Calculations on tetragonal palladium oxide (uniaxial [001] strain of +2%) with optB86b-vdW yield an E(ε) − E(0) of 2.695 meV/atom and a uniaxial stress σ (positive in tension) of 3.532 GPa.

With rVV10, we obtain for ordered WS$_{1.5}$Te$_{0.5}$ (P3m1) (under uniaxial strain of +2% in the [11$\bar{2}$0] direction, other dimensions fixed) an E(ε) − E(0) of 4.770 meV/atom and a uniaxial stress σ (positive in tension) of 3.654 GPa.